Q: What does r2SCAN+rVV10 give for a shorted capacitor of tetragonal (P4mm) BaTiO3 (001) on SrO-ended SrRuO3(001) and under Pt(001) (17 cation planes thick, ending in TiO2, cubic perovskite SrRuO3 and fcc Pt strained to fit the film, abrupt single-domain model, polarized away from the top interface, reached by spontaneous reversal from the opposite polarity, planes counted from the interface that the polarization points away from) (remark: not checked against measurements)?
A: The mean cation Bader charge in cation plane 13 is 2.29 e, the mean cation Bader charge in cation plane 14 is 1.56 e, the mean cation Bader charge in cation plane 15 is 2.29 e, the mean cation Bader charge in cation plane 16 is 1.56 e and the mean cation Bader charge in cation plane 17 is 2.28 e.

Task: estimate the r2SCAN+rVV10 result for a shorted capacitor of tetragonal (P4mm) PbZr0.5Ti0.5O3 (001) between Cu(001) electrodes (16 cation planes thick, ending in (Zr,Ti)O2 below and PbO above, ordered alloy, fcc Cu strained to fit the film, single domain, polarized away from the top interface, planes counted from the interface that the polarization points away from) (remark: not checked against measurements; an interface reacted).
Answer: mean cation Bader charge in cation plane 13 1.40 e, mean cation Bader charge in cation plane 14 2.46 e, mean cation Bader charge in cation plane 15 1.39 e and mean cation Bader charge in cation plane 16 2.27 e